Task: estimate the r2SCAN+rVV10 result for MgS in P-6m2.
Answer: formation energy -1.6 eV/atom
Experiment gives MgS (rock-salt, Fm-3m) a formation enthalpy of -351 kJ/mol, or -1.82 eV/atom (298 K).

Task: estimate the DFT (r2SCAN) result for tetragonal MnRhPd in P4/nmm, tetragonal.
Answer: formation energy -0.3 eV/atom

Q: What does r2SCAN+rVV10 give for SrRh2Bi2 in I4/mmm?
A: The formation energy is -0.4 eV/atom.

Q: What does r2SCAN+rVV10 give for Sr3Fe2O5Cl2 in I4/mmm?
A: The formation energy is -2.6 eV/atom.

Task: estimate the DFT (r2SCAN) result for hexagonal KLuS2 in P63/mmc, hexagonal.
Answer: formation energy -2.1 eV/atom

Q: What does r2SCAN+rVV10 give for cubic Rb4RuH6 in Im-3m, cubic?
A: The formation energy is -0.2 eV/atom.

Q: What does hybrid DFT (HSE06) give for hexagonal K3Bi in P63/mmc, hexagonal?
A: The formation energy is -0.4 eV/atom.
In experiments on K3Bi (P63/mmc), the formation enthalpy is -226.4 kJ/mol, or -0.5866 eV/atom.

Q: What does r2SCAN+U give for monoclinic LaNiO2 in C2/m, monoclinic?
A: The formation energy is -2.4 eV/atom.

Task: estimate the DFT (r2SCAN) result for rhombohedral Li2GeWO6 in R3, rhombohedral.
Answer: formation energy -2.2 eV/atom

Q: What does DFT (LDA) give for tetragonal LaNi2Zn2 in I4/mmm, tetragonal?
A: The formation energy is -0.3 eV/atom.

Task: estimate the DFT (r2SCAN) result for monoclinic KRuSe2 in C2/c, monoclinic.
Answer: formation energy -0.7 eV/atom

Q: What does r2SCAN+rVV10 give for rhombohedral NaBO2 in R-3c, rhombohedral?
A: The formation energy is -2.5 eV/atom.
Experiment gives it a formation enthalpy of -977 kJ/mol, or -2.531 eV/atom (298 K).

Task: estimate the DFT (r2SCAN) result for hexagonal Y2RuZn3 in P63/mmc, hexagonal.
Answer: formation energy -0.4 eV/atom

Task: estimate the hybrid DFT (HSE06) result for SrLa2H8 in Immm.
Answer: formation energy -0.7 eV/atom

Task: estimate the DFT (r2SCAN) result for LiScZrO4 in Pmc21.
Answer: formation energy -3.4 eV/atom

Q: What does r2SCAN+U give for orthorhombic Cs2CrF4 in Immm, orthorhombic?
A: The formation energy is -2.9 eV/atom.